Simulation summary

formula, case, method, remark, result
6-atom Co cluster on the bare α-MoO3(010) surface, lowest-energy structure lying parallel to the surface, r2SCAN+rVV10, an atom lies within the surface; the flat form isn't level, r_min(Co-Co) within the cluster 2.42 Å; closest contact with a surface O atom 1.80 Å; total Bader charge of the cluster 4.90 e; sum of the Hirshfeld spin moments of the cluster atoms 8.1 μ_B; cluster adhesion energy referenced to the unrelaxed gas-phase cluster in its supported shape (positive means bound) 13.65 eV
"SiO2(101)-supported Co_6 (α-cristobalite phase, 2.4 –OSiMe3 and 2.4 –OH per nm² of surface)", lowest-energy structure lying parallel to the surface, r2SCAN+rVV10, "may include a change of the surface itself; a lower flat form between the capping groups may have been missed; the flat form may be barely stable, or a saddle; the flat form isn't level", r_min(Co-Co) within the cluster 2.26 Å; closest contact with a surface H atom 1.88 Å; total Bader charge of the cluster 0.06 e; sum of the Hirshfeld spin moments of the cluster atoms 13.9 μ_B; cluster adhesion energy referenced to the unrelaxed gas-phase cluster in its supported shape (positive means bound) 0.53 eV